Computed values

diamond cubic silicon (Fd-3m), Zn–C defect pair (Zn_Si–C_Si), charge 0, spin 1, about C3v symmetry, nucleus: C with 3 Si at 1.95 Å and 1 Zn at 2.08 Å, part of the defect, 4.04 Å from the atom with the most spin by r²SCAN on HSE06 geometries → net spin on the atom (in its Voronoi cell) 0.016 electrons